compound & system & method & remark & mean initial-state O 1s binding-energy shift (relative to the same atoms without the defect) [eV] \\
\hline
amorphous InGaZnO$_{4}$ quenched at 270 K/ps & 13 O atoms (those within 4 Å of the defect) at an O vacancy holding one H (charge +1; as H on metal; the missing O was bonded to 1 In, 1 Ga and 1 Zn; nearest metals Ga at 2.0 Å, In at 2.1 Å, Zn at 2.7 Å, In at 3.1 Å and Ga at 3.4 Å) & r2SCAN & not checked against measurements; a learned potential made the glass; without the cell's charged background, about 0.2 eV higher per unit of positive charge & 0.14 \\